1. Al3Fe4Ni (space group Cmmm, no. 65): EAM (force field) Debye temperature Θ_D from the average sound velocity 422.0 K